Simulation summary

crystal & space group & method & remark & result \\
\hline
Ba4Zr3SnO12 & P4/mmm & GGA-PBE & - & volume 15.0 Å³ per atom \\
LiPt & Pm-3m & WC & doubtful: it includes the strain energy of another functional's geometry & formation energy -0.41 eV per atom \\